formula  symmetry  functional  result
RbLiMn2Br6  C2/c  r2SCAN+U+rVV10  quadrupole coupling size (Li) 0.042 MHz; highest NQR line (Li) 0.023 MHz; field gradient Vzz (Mn) 2.22 ×10²¹ V/m²; field gradient's asymmetry (Mn) 0.79; quadrupole coupling size (Mn) 17.7 MHz; highest NQR line (Mn) 4.84 MHz
C8H20ClCrNO3  C2  r2SCAN+rVV10 shifted to the HSE06 gap  refractive index at 589 nm (nearly perpendicular to the bc plane) 1.69; refractive index at 589 nm (at 3° from c) 1.75; refractive index at 589 nm (along b) 1.75